formula; symmetry; system; theory; remark; result
GaN in the P63mc structure containing 9.2×10²⁰ zinc impurities per cubic centimeter on 2.08% of the gallium lattice positions; -; periodic charge-neutral doping, pristine r2SCAN lattice constants; r2SCAN meta-GGA; the same calculation in HSE06 missed its lab check; change in m_opt with SOC relative to without SOC (undoped host, RBA, matched hole density) 0.0 %
free-standing (110)-oriented anatase TiO₂ film (I41/amd, 12 cation layers thick); -; adsorbate density 1 H₂O/25 Å² on each face; HSE06 on r2SCAN+rVV10 geometries; "not checked against measurements; sensitive to the arrangement of H"; "absolute vacuum-level difference between the two surfaces 0.00 eV; IE shift vs. bare film (from bulk Ev, avg. of both faces) 0.67 eV"
InN (indium mononitride); P6₃mc; (101̄0) IDB*; r2SCAN meta-GGA; -; excess volume per unit fault area, ΔV/A 0.058 angstrom
gaseous NbCl2; -; name: niobium dichloride; ωB97M-V//ωB97X-D3(BJ); not checked against measurements; "vertical ionisation energy (VIE) 8.22 eV; adiabatic ionization potential 8.03 eV; vertical electron affinity 1.39 eV"